Computed values

compound & system & method & remark & defect level above the Al$_{0.25}$Ga$_{0.75}$N VBM for a change of charge from +2 to +1 with atoms frozen in the initial-state geometry [eV] & lattice relaxation energy following the vertical +2 → +1 transition [eV] & ΔQ (+2/+1) [amu^½ Å] \\
\hline
a Ga vacancy near the interface of Si3N4 on the polar faces of Al0.25Ga0.75N & 5.8 Å into the Al0.25Ga0.75N from interface 1, the metal face, (0001), of Al0.25Ga0.75N against Si3N4, at a site bonded to 4 N & HSE06 & one site in one model; a metastable level; the defect moves or rebonds away from this site; a broken-symmetry spin state; this method missed its lab check; includes rebonding & 3.00 & 1.52 & 11.0 \\